First-principles data

Within HSE06, a 2D sheet of monoclinic ThTe$_2$I$_2$ (C2/m) (1 layer thick) is found to have a calculated E$_{gap}$ of 2.23 eV.